DFT results

According to r2SCAN, polar orthorhombic (space group No. 29) HfO2 with Sc on 6.25% of cation sites, compensating V_O on 1.56% and uncompensated V_O on 3.12% of O sites (unstressed, disorder represented by a single Hf30Sc2O61 quasirandom cell) (remark: not checked against measurements) has a computed band gap (counting any defect levels) of 1.6 eV. At the PBEsol level, antipolar orthorhombic (Pbca) HfO2 with V on 3.12% of the cation sites and N on 1.56% of the anion sites (stress-free, one quasi-random Hf31VO63N cell) (remark: not checked against measurements) shows a computed band gap (counting any defect levels) of 2.3 eV. At the HSE06 on r²SCAN+rVV10 geometries level, layered hexagonal (held flat) GaN with Mg on 12.5% of the cation sites and compensating vacancies on 4.17% of the N sites (stress-free, one quasi-random Ga42Mg6N46 cell) (remark: this method missed its lab check) shows a computed band gap (counting any defect levels) of 0.9 eV. At the LDA level, Ti-substituted Al0.67Sc0.33N in the zinc blende structure, 12.5% of cation sites, charge-balanced by empty cation sites (4.17% of cation sites) (unstressed, disorder represented by a single Al24Sc16Ti6N48 quasirandom cell) (remark: the same calculation in HSE06 missed its lab check) shows a computed band gap (counting any defect levels) of 1.3 eV. At the HSE06 on r²SCAN+rVV10 geometries level, vacancy-compensated Ca-substituted B1-Al0.75Sc0.25N (dopant cation fraction 18.8%, 6.25% of N sites empty) (unstressed, disorder represented by a single Al27Sc12Ca9N45 quasirandom cell) (remark: this method missed its lab check) shows a computed band gap (counting any defect levels) of 2.1 eV. According to DD-PBE0 on r²SCAN+rVV10 geometries, erbium-doped TiO2 anatase (2 Er in place of titanium and 1 vacant oxygen site in 8 formula units) (relaxed to zero stress, lowest-energy configuration sampled, SG P1) (remark: not checked against measurements; the anatase cell is probably only metastable; the anatase cell is partly reconstructed; 4f levels left out) has a computed band gap of 4.7 eV. According to HSE06 on r²SCAN+rVV10 geometries, tetragonal (P42/nmc) Hf0.5Zr0.5O2 (clamped to the polar phase's (011) plane at -2% biaxial strain, in its own lowest orientation, one quasi-random Hf16Zr16O64 cell) (remark: not checked against measurements) has a computed band gap of 5.9 eV. At the r2SCAN level, the polar Pca2₁ phase of Hf0.5Zr0.5O2 with 6.25 cat.% La and compensating vacancies on 1.56% of O sites ((111) layer biaxially strained by -2%, one Hf15Zr15La2O63 quasirandom cell, no configurational averaging) (remark: not checked against measurements) shows a computed band gap (counting any defect levels) of 4.2 eV. At the HSE06 on r²SCAN+rVV10 geometries level, wurtzite GaN with charge-compensating vacancies on 2.08% of cation sites and 2.08% of N sites (no external stress, supercell composition Ga47N47) (remark: this method missed its lab check) shows a computed band gap (counting any defect levels) of 1.6 eV. At the r2SCAN level, ZrO2, tetragonal, S.G. P42/nmc, 6.25% of cation sites occupied by Ti (unstressed, disorder represented by a single Zr30Ti2O64 quasirandom cell) (remark: not checked against measurements) shows a computed band gap (counting any defect levels) of 3.9 eV. At the PBEsol level, anatase (TiO2)_8 containing 2 substitutional Si at Ti positions (SG C2/m, 1 SQS cell, unstressed) (remark: not checked against measurements) shows a computed band gap of 1.9 eV. At the G0W0@PBEsol on r²SCAN+rVV10 geometries level, TiO2 in the anatase structure ((112) epilayer with -1% biaxial strain, sp. gr. C2/c) (remark: not checked against measurements) shows a computed band gap of 3.9 eV. According to LDA, polar orthorhombic (Pca21) Hf0.5Zr0.5O2 with Y on 6.25% of the cation sites and compensating vacancies on 1.56% of the O sites ((001) film at -2% biaxial strain, one quasi-random Hf15Zr15Y2O63 cell) (remark: not checked against measurements) has a computed band gap (counting any defect levels) of 3.4 eV. According to HSE06 on r²SCAN+rVV10 geometries, wurtzite AlN with 16.7% Zn and 16.7% Si on the cation sublattice ((0001) layer biaxially strained by -1%, one Al32Zn8Si8N48 quasirandom cell, no configurational averaging) (remark: this method missed its lab check) has a computed band gap (counting any defect levels) of 4.0 eV. According to HSE06 on r²SCAN+rVV10 geometries, wurtzite Al0.67Sc0.33N with 4.17% Zn and 4.17% Ti on the cation sublattice (σ = 0, Al28Sc16Ti2Zn2N48 SQS (one configuration), lowest path found for P reversal of 48 f.u., no constraint on the path) has a computed band gap (at the transition state) of 2.3 eV. According to r2SCAN, wurtzite GaN with Ca on 16.7% of the cation sites and Hf on 16.7% of the cation sites (stress-free, one quasi-random Ga32Ca8Hf8N48 cell) (remark: the same calculation in HSE06 missed its lab check) has a computed band gap (counting any defect levels) of 1.7 eV. According to HSE06 on r²SCAN+rVV10 geometries, Ti-doped monoclinic Hf0.5Zr0.5O2 (P21/c) with 6.25% of cation sites substituted (on a (111) polar-phase template at -2% epitaxial strain, in its own energetically favored orientation, one Hf15Zr15Ti2O64 quasirandom configuration) (remark: not checked against measurements; the monoclinic phase is strongly distorted) has a computed band gap (counting any defect levels) of 5.0 eV. At the HSE06 on r²SCAN+rVV10 geometries level, wurtzite AlN ((0001) film at -1% biaxial strain, lowest unconstrained path found for polarization reversal in 48 formula units) shows a computed band gap (at the transition state) of 5.3 eV. According to HSE06 on r²SCAN+rVV10 geometries, O-deficient, Sr-doped monoclinic HfO2 (P21/c), 3.12% of cation sites holding Sr and 1.56% of O sites empty for charge neutrality (on a (111) polar-phase template at -1% epitaxial strain, in its own energetically favored orientation, one Hf31SrO63 quasirandom configuration) (remark: not checked against measurements; the monoclinic phase is strongly distorted) has a computed band gap (counting any defect levels) of 5.5 eV. According to r²SCAN+rVV10, wurtzite-structure GaN with 33.3% of its cation sites occupied by Y ((0001) layer biaxially strained by -1%, one Ga32Y16N48 quasirandom cell, no configurational averaging) (remark: the same calculation in HSE06 missed its lab check) has a computed band gap (counting any defect levels) of 2.3 eV. At the HSE06 on r²SCAN+rVV10 geometries level, wurtzite-structure Ga0.75Sc0.25N with 12.5% of its cation sites occupied by Lu (unstressed, disorder represented by a single Ga30Sc12Lu6N48 quasirandom cell) (remark: this method missed its lab check) shows a computed band gap (counting any defect levels) of 3.5 eV. According to r2SCAN, layered hexagonal (held flat) GaN with Sc on 16.7% of the cation sites (clamped to the wurtzite phase's (0001) plane at -2% biaxial strain, one quasi-random Ga40Sc8N48 cell) (remark: the same calculation in HSE06 missed its lab check) has a computed band gap (counting any defect levels) of 2.5 eV. According to HSE06 on r²SCAN+rVV10 geometries, the antipolar Pbca phase of ZrO2 with Gd substituted on 18.8% of the cation sites and 4.69% of the O sites vacant for charge compensation (unstressed, disorder represented by a single Zr26Gd6O61 quasirandom cell) (remark: not checked against measurements; the antipolar phase is strongly distorted; a more distorted form of the stress-free antipolar phase is lower; 4f levels left out) has a computed band gap (counting any defect levels) of 5.0 eV. At the r²SCAN+rVV10 level, wurtzite-structure GaN with 33.3% of its cation sites occupied by Lu ((0001) layer biaxially strained by +1%, one Ga32Lu16N48 quasirandom cell, no configurational averaging) (remark: the same calculation in HSE06 missed its lab check) shows a computed band gap (counting any defect levels) of 2.3 eV.